Calculated properties

According to r2SCAN meta-GGA, substitutional Pt on the Si site at the core of a vacancy-type Frank partial in Si [Fd-3m] (Burgers vector 1/3⟨111⟩, line along ⟨110⟩, fault plane (111), core structure: 5/7 ring, with every atom fourfold, one defect per 15.4 Å of line) has a nearest-neighbour distance of Pt in the bulk, charge state 0 of 2.33 Å, a Löwdin atomic charge on Pt in the bulk (q = 0) of 0.39 e and a relaxation volume Ω_rel in the bulk for charge state 0 of -2.2 Å^3.

According to r2SCAN meta-GGA, platinum interstitial in amorphous InGaZnO4 (charge +4, mean over cells' lowest sites) (remark: this method missed its lab check; a learned potential made the glass) has a d_min(Pt–X), X = any neighbouring atom of 1.99 Å.